Q: What does r²SCAN give for a neutral Te vacancy in a sheet of SiBiTe3 (30-atom cell) (remark: doubtful)?
A: The ionization energy is 5.38 eV.

Q: What does optB88-vdW give for a 2H-barium nickelate(11-20) slab (P63/mmc, No. 194) (film 11.2 angstroms in thickness)?
A: The ionization energy is 4.61 eV.

Q: What does HSE give for an isolated sheet of scandium thiophosphate (ScPS4)?
A: The ionization energy is 7.21 eV.

Q: What does HSE give for the (010) surface of Cd2ZnSeTe2 (Cm) (4.4 Å film)?
A: The ionization energy is 6.04 eV.

Task: estimate the SCAN+rVV10 result for a (100) slab of monoclinic strontium orthosilicate (Sr2SiO4) (P21/m, No. 11) (film 10.4 angstroms in thickness).
Answer: ionization energy 5.70 eV

Task: estimate the r²SCAN+D3(BJ)-ATM result for a tetragonal Zr2N2O(100) slab (I4/mmm, No. 139) (film 10.0 angstroms in thickness).
Answer: ionization energy 4.80 eV

Q: What does HSE give for a sheet of SbSeO?
A: The ionization energy is 5.33 eV.

Q: What does LAK give for a tetragonal K2MgH4(001) slab (I4/mmm, No. 139) (film 20.1 angstroms in thickness)?
A: The ionization energy is 3.91 eV.

Task: estimate the SOGGA result for an orthorhombic CdGaNO(010) slab (Pca21, No. 29) (film 13.8 angstroms in thickness).
Answer: ionization energy 4.90 eV

Q: What does GGA-PBEsol give for a (101) slab of tetragonal mercury sulfide (HgS) (P42/mnm, No. 136) (film 14.4 angstroms in thickness)?
A: The ionization energy is 5.83 eV.
Measurements on HgS (phase not stated) find an ionisation energy of 5.9 eV (photoelectric threshold).

Task: estimate the r²SCAN result for a tetragonal Cd4ZnS4Te(100) slab (I-4m2, No. 119) (film 6.2 angstroms in thickness).
Answer: ionization energy 5.32 eV

Q: What does r²SCAN give for a tetragonal GaAlBi2(110) slab (I-42d, No. 122) (film 6.7 angstroms in thickness)?
A: The ionization energy is 4.43 eV.

Task: estimate the DFT-LDA result for an isolated sheet of WSSe.
Answer: ionization energy 5.61 eV

Q: What does HSE give for the (010) surface of Bi2InS4I (C2/m) (5.9 Å film)?
A: The ionization energy is 6.01 eV.

Task: estimate the PBEsol+D3 result for a (110) slab of orthorhombic sodium peroxide (NaO) (Cmce, No. 64) (film 4.3 angstroms in thickness).
Answer: ionization energy 2.69 eV

Task: estimate the HSE result for the (001) surface of LaCoO3 (Pnma) (5.4 Å film).
Answer: ionization energy 6.44 eV